[B3LYP-D4/C-PCM] second intermediate of Si–Si bond scission in Si(OH)₃–SiH₂F (Si cluster model) by aqueous HF₂⁻, 3 further explicit waters, etchant at 1 mol/L, associative path; at this point: with the bond broken and a new group on the center: Si-Si distance (bond to the leaving group) = 4.132 Å, Si-F distance (new bond) = 1.614 Å, angle between the new bond and the bond to the leaving group = 149 degrees
[ωB97X-D3(BJ)] the transition state of the gas-phase oxidative addition IrCl3 + Si2H6 → Ir(SiH3)2Cl3, triplet path: Si-Si distance (breaking bond) = 2.57 Å, Si-Si Mayer bond order (breaking bond) = 0.54, Ir-Si distance (shorter forming bond) = 2.35 Å, Ir-Si Mayer bond order (shorter forming bond) = 0.63, Ir-Si distance (longer forming bond) = 2.42 Å, Ir-Si Mayer bond order (longer forming bond) = 0.68
[B3LYP-D4/C-PCM] first intermediate in the aqueous cleavage of the Si-Si bond of SiF2-Si on an edge of a ten-atom cage cut from silicon and capped with H, as on a (100) face (a cluster model of silicon) by HF with H3O⁺, 3 further explicit waters, etchant at 1 mol/L, its parts already together, associative path; at this point: adduct: Si-Si distance (bond to the leaving group) = 2.358 Å